First-principles data

r²SCAN+rVV10 predicts that a short-circuited TaN(111)/Hf0.5Zr0.5O2(001)/TaN(111) capacitor with a polar Pca2_1 film and Ta-terminated electrodes (8 cation planes thick, ordered alloy, rock-salt TaN strained to fit the film, abrupt single-domain model, polarization counted from cubic fluorite, with 1/2 H added for each outermost cation at its top interface, polarized toward the top interface, at the interface that the polarization points away from) (remark: not checked against measurements; an electrode reconstructed) has an interfacial Hf–Ta contact density (Hf in the film, Ta in the electrode) of 13.9 per nm², a shortest Hf(film)–Ta(electrode) distance of 2.94 angstrom and an average Hf(film)–Ta(electrode) bond length of 3.53 angstrom.